bare rutile TiO2(110), ordered monolayer of the sulfonic acid C10H5F17O3S (R-SO3H → RSO3* + H*, R = 1H,1H,2H,2H-perfluorodecyl, H* on a surface anion), 3.49 molecules per nm², 2 per cell by r2SCAN+rVV10 on rev-vdW-DF2 geometries (remark: not checked against measurements; sensitive to the slab's thickness) => per-molecule reaction energy ΔE<sub>r</sub> (from the uncoated surface and gaseous reactant, ΔE<sub>r</sub> < 0 favorable) -2.82 eV
pristine (10-10) surface of wurtzite ZnO, ordered monolayer of the thiol C6H6S (R-SH → RS* + H*, R = phenyl, H* on a surface anion), 3.98 molecules per nm², 2 per cell by r2SCAN+rVV10 on rev-vdW-DF2 geometries (remark: not checked against measurements) => per-molecule reaction energy ΔE<sub>r</sub> (from the uncoated surface and gaseous reactant, ΔE<sub>r</sub> < 0 favorable) -2.31 eV
bare Ta(110), ordered monolayer of the amine C10H6F17N (R-NH2 → RNH2*, R = 1H,1H,2H,2H-perfluorodecyl), 3.26 molecules per nm², 1 per cell by r2SCAN+rVV10 on rev-vdW-DF2 geometries (remark: not checked against measurements) => per-molecule reaction energy ΔE<sub>r</sub> (from the uncoated surface and gaseous reactant, ΔE<sub>r</sub> < 0 favorable) -1.96 eV, work function of the unfunctionalized surface 4.99 eV
bare (111)-oriented iridium surface, ordered monolayer of the thiol C12H23F3S (R-SH → RS* + ½ H2, R = 12,12,12-trifluorododecyl), 3.14 molecules per nm², 1 per cell by optB88-vdW on rev-vdW-DF2 geometries (remark: not checked against measurements; a thicker slab probably binds a little more strongly) => per-molecule reaction energy ΔE<sub>r</sub> (from the uncoated surface and gaseous reactant, ΔE<sub>r</sub> < 0 favorable) -3.14 eV
pristine NiAl(110), ordered monolayer of the alkyne C6H10 (R-C≡CH → RCC* + ½ H2, R = butyl), 3.46 molecules per nm², 2 per cell by r2SCAN+rVV10 on rev-vdW-DF2 geometries (remark: not checked against measurements) => per-molecule reaction energy ΔE<sub>r</sub> (from the uncoated surface and gaseous reactant, ΔE<sub>r</sub> < 0 favorable) -1.64 eV, work function of the unfunctionalized surface 4.88 eV
pristine AlN(10-10), ordered monolayer of the carboxylic acid C13H23F3O2 (R-COOH → RCOO* + H*, R = 12,12,12-trifluorododecyl, H* on a surface anion), 4.32 molecules per nm², 2 per cell by optB88-vdW on rev-vdW-DF2 geometries (remark: not checked against measurements) => per-molecule reaction energy ΔE<sub>r</sub> (from the uncoated surface and gaseous reactant, ΔE<sub>r</sub> < 0 favorable) -5.46 eV
pristine ZrN(100), ordered monolayer of the thiol C10H5F17S (R-SH → RS* + ½ H2, R = 1H,1H,2H,2H-perfluorodecyl), 3.82 molecules per nm², 2 per cell by BEEF-vdW on rev-vdW-DF2 geometries (remark: not checked against measurements) => per-molecule reaction energy ΔE<sub>r</sub> (from the uncoated surface and gaseous reactant, ΔE<sub>r</sub> < 0 favorable) -2.41 eV, work function of the unfunctionalized surface 2.70 eV
bare (111)-oriented nickel surface, ordered monolayer of the carboxylic acid C12H24O3 (R-COOH → RCOO* + ½ H2, R = 11-hydroxyundecyl), 5.5 molecules per nm², 2 per cell by BEEF-vdW on rev-vdW-DF2 geometries (remark: not checked against measurements) => per-molecule reaction energy ΔE<sub>r</sub> (from the uncoated surface and gaseous reactant, ΔE<sub>r</sub> < 0 favorable) -1.18 eV, work function of the unfunctionalized surface 5.28 eV
bare (111)-oriented aluminum surface, ordered monolayer of the alcohol C18H38O (R-OH → RO* + ½ H2, R = octadecyl), 4.84 molecules per nm², 1 per cell by BEEF-vdW on rev-vdW-DF2 geometries (remark: not checked against measurements; a thicker slab binds a little more weakly) => per-molecule reaction energy ΔE<sub>r</sub> (from the uncoated surface and gaseous reactant, ΔE<sub>r</sub> < 0 favorable) -1.90 eV
bare (110)-oriented copper surface, ordered monolayer of the thiol C10H5F17S (R-SH → RS* + ½ H2, R = 1H,1H,2H,2H-perfluorodecyl), 3.72 molecules per nm², 2 per cell by optB88-vdW on rev-vdW-DF2 geometries (remark: not checked against measurements; without the metal adatoms that real thiolates bind; a thicker slab binds a little more weakly) => per-molecule reaction energy ΔE<sub>r</sub> (from the uncoated surface and gaseous reactant, ΔE<sub>r</sub> < 0 favorable) -2.59 eV
bare GaN(10-10), ordered monolayer of the sulfonic acid C18H38O3S (R-SO3H → RSO3* + H*, R = octadecyl, H* on a surface anion), 2.43 molecules per nm², 2 per cell by rev-vdW-DF2 (remark: not checked against measurements) => per-molecule reaction energy ΔE<sub>r</sub> (from the uncoated surface and gaseous reactant, ΔE<sub>r</sub> < 0 favorable) -5.10 eV, ΔE<sub>rxn</sub> per unit area (vs uncoated surface + gas, negative if exothermic) -12.4 eV/nm²
clean (001) surface of monoclinic ZrO<sub>2</sub>, ordered monolayer of the sulfonic acid C18H38O3S (R-SO3H → RSO3* + H*, R = octadecyl, H* on a surface anion), 2.48 molecules per nm², 2 per cell by BEEF-vdW on rev-vdW-DF2 geometries (remark: not checked against measurements; the surface may rebuild to a lower form; includes a rearrangement of the surface) => per-molecule reaction energy ΔE<sub>r</sub> (from the uncoated surface and gaseous reactant, ΔE<sub>r</sub> < 0 favorable) -3.41 eV
4H-SiC (0001) bearing a single OH on each uppermost Si atom, ordered monolayer of the aminosilane C15H35NSi (O-H* + R-SiMe2(NMe2) → O-SiMe2R* + HNMe2, R = undecyl), 2.04 molecules per nm², 1 per cell by BEEF-vdW on rev-vdW-DF2 geometries (remark: not checked against measurements; on the hexagonally stacked one of this polytype's two terraces) => per-molecule reaction energy ΔE<sub>r</sub> (from the uncoated surface and gaseous reactant, ΔE<sub>r</sub> < 0 favorable) -0.76 eV
pristine RuO<sub>2</sub>(110), ordered monolayer of the sulfonic acid C4H10O3S (R-SO3H → RSO3* + H*, R = butyl, H* on a surface anion), 3.4 molecules per nm², 2 per cell by rev-vdW-DF2 (remark: not checked against measurements; r2SCAN+rVV10's magnetism here may be an artefact; without spin, though the layer may be magnetic) => per-molecule reaction energy ΔE<sub>r</sub> (from the uncoated surface and gaseous reactant, ΔE<sub>r</sub> < 0 favorable) -2.81 eV, ΔE<sub>rxn</sub> per unit area (vs uncoated surface + gas, negative if exothermic) -9.6 eV/nm²
bare rutile GeO2(110), ordered monolayer of the alcohol C12H26O (R-OH → RO* + H*, R = dodecyl, H* on a surface anion), 4.2 molecules per nm², 3 per cell by optB88-vdW on rev-vdW-DF2 geometries (remark: not checked against measurements; sensitive to the slab's thickness; protons moved, so the layer isn't quite the equation's product) => per-molecule reaction energy ΔE<sub>r</sub> (from the uncoated surface and gaseous reactant, ΔE<sub>r</sub> < 0 favorable) -2.66 eV
bare Au(111), ordered monolayer of the phosphonic acid C4H11O3P (R-PO(OH)2 → RPO3* + H2, R = butyl), 4.58 molecules per nm², 1 per cell by optB88-vdW on rev-vdW-DF2 geometries (remark: not checked against measurements; without the herringbone reconstruction) => per-molecule reaction energy ΔE<sub>r</sub> (from the uncoated surface and gaseous reactant, ΔE<sub>r</sub> < 0 favorable) 0.79 eV